{"compound": "Au2AgSn", "space_group": "Amm2", "system": "+3% uniaxial strain along [001]", "method": "PBEsol", "longest distance from Au to its first shell of neighbours [Å]": 3.177, "mean transverse strain [%]": -1.222}
{"compound": "monoclinic CuIn4AuSn4", "space_group": "C2", "system": "(001) plane strained biaxially by +0.75%", "method": "PBEsol", "longest distance from Au to its first shell of neighbours [Å]": 2.909, "strain normal to the (001) plane [%]": -0.647}
{"compound": "monoclinic AuAgSn3", "space_group": "C2", "system": "[100] axis strained uniaxially by +4.5%", "method": "r²SCAN", "longest distance from Au to its first shell of neighbours [Å]": 2.944, "mean transverse strain [%]": -2.043}
{"compound": "NiAuSn8", "space_group": "C222", "system": "+2% biaxial strain in the (001) plane", "method": "PBEsol", "longest distance from Au to its first shell of neighbours [Å]": 2.917, "strain normal to the (001) plane [%]": -1.408}
{"compound": "cubic Li2AuSb", "space_group": "F-43m", "system": "[111] axis strained uniaxially by +2.4%", "method": "r²SCAN", "remark": "doubtful", "longest distance from Au to its first shell of neighbours [Å]": 2.931}
{"compound": "orthorhombic AuIn4", "space_group": "Ccce", "system": "(001) plane strained biaxially by +0.75%", "method": "PBE", "longest distance from Au to its first shell of neighbours [Å]": 2.914, "strain normal to the (001) plane [%]": -0.851}
{"compound": "orthorhombic AuCuSn2", "space_group": "Imm2", "system": "(100) plane strained biaxially by -1.5%", "method": "PBE", "longest distance from Au to its first shell of neighbours [Å]": 2.930, "strain normal to the (100) plane [%]": 1.626}
{"compound": "AuCuNiSn", "space_group": "Pmn21", "system": "+1% uniaxial strain along [001]", "method": "PBE", "longest distance from Au to its first shell of neighbours [Å]": 2.995, "mean transverse strain [%]": -0.411}
{"compound": "monoclinic Au3In2Ag", "space_group": "C2/m", "system": "pressurized to 4 GPa", "method": "r²SCAN", "longest distance from Au to its first shell of neighbours [Å]": 3.526, "change in volume [%]": -5.029}
{"compound": "orthorhombic AuAg2Sn", "space_group": "Pmm2", "system": "(010) plane strained biaxially by +1.6%", "method": "PBEsol", "longest distance from Au to its first shell of neighbours [Å]": 3.114, "strain normal to the (010) plane [%]": -1.734}
{"compound": "orthorhombic AuSn8Sb", "space_group": "C222", "method": "PBE", "longest distance from Au to its first shell of neighbours [Å]": 2.937}
{"compound": "monoclinic Au5Cu3Sn8", "space_group": "P2/m", "system": "[001] axis strained uniaxially by +2%", "method": "PBEsol", "longest distance from Au to its first shell of neighbours [Å]": 2.911, "mean transverse strain [%]": -0.573}